hexagonal V4AuSnC2 (space group P-6m2) by r2SCAN -> electrons per atom (filled shells, V 3d) 3.9, band centre from the Fermi level (filled shells, V 3d) -2.57 eV, electrons per atom (filled shells, Au 5d) 9.6, band centre from the Fermi level (filled shells, Au 5d) -4.83 eV, electrons per atom (filled shells, Sn 5s) 1.4, band centre from the Fermi level (filled shells, Sn 5s) -8.22 eV
orthorhombic GaSb3Se6 (space group Cmc21) by r²SCAN+rVV10 -> electrons per atom (filled shells, Ga 4s) 1.0, band centre from the valence band top (filled shells, Ga 4s) -7.53 eV, electrons per atom (filled shells, Ga 4p) 1.7, electrons per atom (filled shells, Sb 5s) 1.9, band centre from the valence band top (filled shells, Sb 5s) -8.40 eV, electrons per atom (filled shells, Sb 5p) 2.5
tetragonal HoCo2Si2 (space group I4/mmm) by r2SCAN -> electrons per atom (filled shells, Ho 5d) 2.3, band centre from the Fermi level (filled shells, Ho 5d) -3.18 eV, electrons per atom (filled shells, Co 3d) 8.0, band centre from the Fermi level (filled shells, Co 3d) -2.19 eV, electrons per atom (filled shells, Si 3p) 3.0, band centre from the Fermi level (filled shells, Si 3p) -3.83 eV
orthorhombic Ca4Ru (space group Ibam) by r²SCAN+rVV10 -> electrons per atom (filled shells, Ru 4d) 8.3, band centre from the Fermi level (filled shells, Ru 4d) -1.16 eV
monoclinic HgBiSb (space group C2/m) by r²SCAN+rVV10 -> electrons per atom (filled shells, Hg 5d) 10, band centre from the Fermi level (filled shells, Hg 5d) -7.29 eV, electrons per atom (filled shells, Bi 6s) 1.9, band centre from the Fermi level (filled shells, Bi 6s) -11.06 eV, electrons per atom (filled shells, Bi 6p) 3.0, band centre from the Fermi level (filled shells, Bi 6p) -3.24 eV
monoclinic TiTa2Nb3 (space group C2/m) by r2SCAN -> electrons per atom (filled shells, Ti 3d) 2.8, band centre from the Fermi level (filled shells, Ti 3d) -1.24 eV, electrons per atom (filled shells, Ta 5d) 4.0, band centre from the Fermi level (filled shells, Ta 5d) -1.63 eV, electrons per atom (filled shells, Nb 4d) 4.3, band centre from the Fermi level (filled shells, Nb 4d) -1.67 eV
double perovskite Ca2LaNbO6 by r2SCAN -> electrons per atom (filled shells, La 5d) 1.2, band centre from the valence band top (filled shells, La 5d) -2.36 eV, electrons per atom (filled shells, La 4f) 0.3, band centre from the valence band top (filled shells, La 4f) -1.24 eV, electrons per atom (filled shells, Nb 4d) 2.5, band centre from the valence band top (filled shells, Nb 4d) -3.26 eV
monoclinic Ag5GeO4 (space group P21/c) by r2SCAN -> electrons per atom (filled shells, O 2p) 5.1, band centre from the valence band top (filled shells, O 2p) -3.33 eV
Ti5VC3 (space group Cmmm) by r2SCAN -> electrons per atom (filled shells, Ti 3d) 2.8, band centre from the Fermi level (filled shells, Ti 3d) -1.90 eV, electrons per atom (filled shells, V 3d) 3.8, band centre from the Fermi level (filled shells, V 3d) -1.94 eV, electrons per atom (filled shells, C 2p) 3.4, band centre from the Fermi level (filled shells, C 2p) -3.52 eV
monoclinic KGaPu2Cl8 (space group P2/m) by r²SCAN+U -> electrons per atom (filled shells, Pu 5f) 5.2, band centre from the valence band top (filled shells, Pu 5f) -0.53 eV, electrons per atom (filled shells, Cl 3p) 5.4, band centre from the valence band top (filled shells, Cl 3p) -2.59 eV
monoclinic Hf2TiS6 (space group C2/m) by r²SCAN+rVV10 -> electrons per atom (filled shells, Hf 5d) 2.6, electrons per atom (filled shells, Ti 3d) 2.6, electrons per atom (filled shells, S 3p) 4.6, band centre from the valence band top (filled shells, S 3p) -2.63 eV
VCrB (space group Cmcm) by r2SCAN -> electrons per atom (filled shells, V 3d) 3.9, band centre from the Fermi level (filled shells, V 3d) -2.53 eV, electrons per atom (filled shells, Cr 3d) 5.0, band centre from the Fermi level (filled shells, Cr 3d) -2.36 eV, electrons per atom (filled shells, B 2p) 2.6, band centre from the Fermi level (filled shells, B 2p) -4.77 eV
La4AuGeO (space group Cmcm) by r2SCAN -> electrons per atom (filled shells, La 5d) 2.0, band centre from the Fermi level (filled shells, La 5d) -2.04 eV, electrons per atom (filled shells, La 4f) 0.2, band centre from the Fermi level (filled shells, La 4f) -2.42 eV, electrons per atom (filled shells, Au 5d) 9.5, band centre from the Fermi level (filled shells, Au 5d) -4.90 eV
monoclinic BaSr2GeI8 (space group P2/m) by r²SCAN+rVV10 -> electrons per atom (filled shells, Ba 5p) 6.0, band centre from the valence band top (filled shells, Ba 5p) -12.48 eV, electrons per atom (filled shells, Ge 4s) 2.0, band centre from the valence band top (filled shells, Ge 4s) -6.31 eV, electrons per atom (filled shells, Ge 4p) 1.8, electrons per atom (filled shells, I 5p) 5.6
cubic GaAlSn (space group F-43m) by r2SCAN -> electrons per atom (filled shells, Sn 5s) 1.4, band centre from the Fermi level (filled shells, Sn 5s) -7.09 eV, electrons per atom (filled shells, Sn 5p) 2.4, band centre from the Fermi level (filled shells, Sn 5p) -3.27 eV
rhombohedral Nb3Mo3AlSn (space group R3) by r2SCAN -> electrons per atom (filled shells, Sn 5s) 1.2, band centre from the Fermi level (filled shells, Sn 5s) -8.57 eV, electrons per atom (filled shells, Sn 5p) 2.8, band centre from the Fermi level (filled shells, Sn 5p) -3.41 eV
monoclinic PdRhF6 (space group P21/c) by r2SCAN -> electrons per atom (filled shells, Pd 4d) 8.0, band centre from the valence band top (filled shells, Pd 4d) -2.93 eV, electrons per atom (filled shells, Rh 4d) 6.9, band centre from the valence band top (filled shells, Rh 4d) -2.43 eV, electrons per atom (filled shells, F 2p) 5.5, band centre from the valence band top (filled shells, F 2p) -4.55 eV
orthorhombic Ca3Pt2Al2 (space group Pbcm) by r2SCAN -> electrons per atom (filled shells, Pt 5d) 9.3, band centre from the Fermi level (filled shells, Pt 5d) -3.47 eV, electrons per atom (filled shells, Al 3p) 2.8, band centre from the Fermi level (filled shells, Al 3p) -2.20 eV
Ba2Al (space group I4/mmm) by r²SCAN+rVV10 -> electrons per atom (filled shells, Ba 5p) 6.0, band centre from the Fermi level (filled shells, Ba 5p) -14.30 eV, electrons per atom (filled shells, Al 3p) 2.9, band centre from the Fermi level (filled shells, Al 3p) -1.02 eV
orthorhombic Ba3Au4Al4 (space group Cmcm) by r2SCAN -> electrons per atom (filled shells, Ba 5p) 6.0, band centre from the Fermi level (filled shells, Ba 5p) -14.11 eV, electrons per atom (filled shells, Au 5d) 9.7, band centre from the Fermi level (filled shells, Au 5d) -5.10 eV, electrons per atom (filled shells, Al 3p) 2.7, band centre from the Fermi level (filled shells, Al 3p) -2.99 eV
orthorhombic Mg2Rh3Zn (space group Cmmm) by r2SCAN -> electrons per atom (filled shells, Rh 4d) 8.8, band centre from the Fermi level (filled shells, Rh 4d) -1.80 eV, electrons per atom (filled shells, Zn 3d) 10, band centre from the Fermi level (filled shells, Zn 3d) -6.60 eV
Mn4Ni15Si (space group P4/mmm) by r2SCAN -> electrons per atom (filled shells, Mn 3d) 5.7, band centre from the Fermi level (filled shells, Mn 3d) -2.56 eV, electrons per atom (filled shells, Ni 3d) 8.8, band centre from the Fermi level (filled shells, Ni 3d) -2.17 eV, electrons per atom (filled shells, Si 3p) 3.1, band centre from the Fermi level (filled shells, Si 3p) -5.10 eV
tetragonal Pd9PtZn2 (space group P4/mmm) by r2SCAN -> electrons per atom (filled shells, Pd 4d) 9.3, band centre from the Fermi level (filled shells, Pd 4d) -2.61 eV, electrons per atom (filled shells, Pt 5d) 9.0, band centre from the Fermi level (filled shells, Pt 5d) -2.75 eV, electrons per atom (filled shells, Zn 3d) 10, band centre from the Fermi level (filled shells, Zn 3d) -6.92 eV
tetragonal CuAu6Sb (space group P4/mmm) by r2SCAN -> electrons per atom (filled shells, Sb 5p) 3.5, band centre from the Fermi level (filled shells, Sb 5p) -4.03 eV